First-principles data

ωB97M(2) with measured sublimation enthalpies run on reaction Ru(acac)3(g) + 19/2 O3(g) → Ru(s) + 9 CO2(g) + 6 CO(g) + 21/2 H2O(g), acac: acetylacetonate (remark: the same calculation in ωB97M-V missed its lab check) finished: enthalpy of reaction at 298 K = -75.05 eV
ωB97M-V with measured sublimation enthalpies run on reaction MoO2(acac)2(g) + 3 H2O(g) → Mo(s) + 1/2 C2H4(g) + 9 HCHO(g), acac: acetylacetonate (remark: this method missed its lab check) finished: enthalpy of reaction at 298 K = 9.74 eV
ωB97M(2) with measured sublimation enthalpies run on reaction Ir(MeCp)(cod)(g) + 14 NH3(g) → Ir(s) + 14 HCN(g) + 47/2 H2(g), cod: 1,5-cyclooctadiene (remark: the same calculation in ωB97M-V missed its lab check) finished: enthalpy of reaction at 298 K = 25.47 eV
ωB97M(2) with measured sublimation enthalpies run on deposition of solid Rh from gaseous RhF6 and Al(CH3)3 by RhF6 + 3 Al(CH3)3 → Rh + 3 Al(CH3)F2 + 6 CH3, with all other species gaseous (remark: the same calculation in ωB97M-V missed its lab check) finished: enthalpy of reaction at 298 K = -7.50 eV
ωB97M(2) with measured sublimation enthalpies and rev-vdW-DF2's formation energy of the solid run on the reaction Rh(C2H4)2Cp(g) + 2 Al(CH3)3(g) → RhAl(s) + AlCp(g) + 3/2 CH2CHCCH(g) + 2 C2H4(g) + 6 H2(g) (remark: the same calculation in ωB97M-V missed its lab check) finished: enthalpy of reaction at 298 K = 5.00 eV
ωB97M-V with measured sublimation enthalpies and rev-vdW-DF2's formation energy of the solid run on reaction Ti(N(CH3)2)4(g) + 3 SiH3Cl(g) → TiSi2(s) + SiHCl3(g) + 4 CH3NCH2(g) + 6 H2(g) (remark: this method missed its lab check) finished: enthalpy of reaction at 298 K = 3.19 eV
ωB97M-V with measured sublimation enthalpies and rev-vdW-DF2's formation energy of the solid run on reaction Ni(EtCp)2(g) + 2 SiH4(g) → NiSi2(s) + 2 EtCpH(g) + 3 H2(g), EtCpH: 1-ethylcyclopentadiene (remark: this method missed its lab check) finished: enthalpy of reaction at 298 K = -2.13 eV
ωB97M-V with measured sublimation enthalpies and rev-vdW-DF2's formation energy of the solid run on the reaction Ta(N(CH3)2)5(g) + 3 AlH3(N(CH3)3)(g) → Al3Ta(s) + 3 N(CH3)3(g) + 5 CH3NCH2(g) + 7 H2(g) (remark: this method missed its lab check) finished: enthalpy of reaction at 298 K = 5.37 eV
ωB97M-V with measured sublimation enthalpies and rev-vdW-DF2's formation energy of the solid run on reaction Ru(Me-amd)2(CO)2(g) + SiH4(g) → RuSi(s) + 2 CH3NCCH2(g) + 2 HCN(g) + 2 CO(g) + 5 H2(g), Me-amd: N,N'-dimethylacetamidinate (remark: this method missed its lab check) finished: enthalpy of reaction at 298 K = 5.47 eV